First-principles data

Calculations on the point defect As_Si (site 2 of 4) in ordered Sn₀.₄Ge₀.₂Si₀.₄ [P1] (1 in 12) with PBEsol yield a ΔE_sub of 0.3 eV.

Calculations on Rb3Mn2Br7 [I4/mmm] with PBEsol (remark: not the ground state) yield a highest spin moment of any atom of 4.470 μB.

Calculations on the (0001) face of Fe₃Pt [P6₃/mmc] (6.4 Å film) with PBEsol yield an average distance from each atom to its closest neighbor of 2.556 angstrom, a slab thickness between the outermost nuclei of 4.293 angstrom and a smallest interatomic separation of 2.461 angstrom.

Calculations on the (010) surface of MgAg5Ga6 [C2/m] (13.2 Å film) with r²SCAN yield an average distance from each atom to its closest neighbor of 2.723 angstrom, a slab thickness between the outermost nuclei of 11.70 angstrom and a smallest interatomic separation of 2.655 angstrom.

Calculations on rocksalt InP with MS0 yield a DOS within ~0.4 eV of E_F of 0.472 states/eV per atom.

Calculations on a neutral O interstitial in Mg3Hf2TaN6 [C2/m] (36-atom cell, from the pure elements) with SOGGA (remark: doubtful: it includes the strain energy of another functional's geometry) yield a formation energy of -0.1 eV.

With PBEsol, we obtain for the (001) surface of SrPO3F [P21/c] (3.4 Å film) an ionization potential of 6.6 eV.

Calculations on the point defect Va_S (q = 0) (6-fold site) in ikunolite (Bi₄S₃) (28-atom cell, Bi-rich) with r2SCAN+D3(BJ) yield a formation energy of 1.7 eV.